r2SCAN+rVV10 gives AlIn2P3 in I-4m2, #119 a formation energy of -0.46 eV per atom. r2SCAN predicts that Sr2PdO3 in Immm has a formation energy of -2.29 eV per atom. r2SCAN gives Fe3Ir in P4/mmm a formation energy of -0.14 eV per atom. r2SCAN gives NiYCa in Cmcm, #63 a formation energy of -0.22 eV per atom.